α-Al2O3 in R-3c, C on O's site, charge -2, atom: Al with 3 O at 1.79 to 1.85 Å and 1 C at 1.98 Å, part of the defect
functional: HSE06 ΔSCF on r2SCAN geometries
remark: such values missed their lab check, which had only other elements
change in aluminum 2p binding energy from its perfect-crystal value: -1.49 eV